Simulation summary

At the PBEsol at r²SCAN's lattice level, the (H_i + Hf_Zr) complex in monoclinic zirconia (q = +1, point group C1) shows a H–O bond length at the defect of 0.997 Å and a H···O distance from the defect H atom to the nearest acceptor it points toward of 1.889 Å. According to PBEsol at r²SCAN's lattice, the (H_i + Li_Zn) complex in zinc oxide (q = 0, C3v) has a H–O bond length at the defect of 0.980 Å, a H···O distance from the defect H atom to the nearest acceptor it points toward of 2.593 Å and an average distance between the defect Li atom and 3 neighboring O atoms of 1.878 Å. At the PBEsol at r²SCAN's lattice level, H_i in cubic scandium oxide [Ia-3, no. 206] (q = +1, point group C1) shows a H–O bond length at the defect of 1.026 Å and a H···O distance from the defect H atom to the nearest acceptor it points toward of 1.627 Å. At the r²SCAN level, H_i in monoclinic IGZO [P2/m, no. 10] (Ga/Zn row ordering, q = +1, point group C1, approximately Cs) shows a H–O bond length at the defect of 0.970 Å, a H···O distance from the defect H atom to the nearest acceptor it points toward of 2.103 Å and a net spin magnetic moment of 0 Bohr magnetons.